Q: What does TASK give for P on Si's site with added H near the interface of nitrided SiO2 on the polar faces of 4H-SiC (5.8 Å into the 4H-SiC from interface 1, the Si face, (0001), of 4H-SiC against nitrided SiO2) (remark: one site in one model; the passivant doesn't stay bonded at the defect; the same calculation in HSE06 missed its lab check)?
A: The E(+2/0) − E_V in terms of the 4H-SiC valence band edge is 1.06 eV.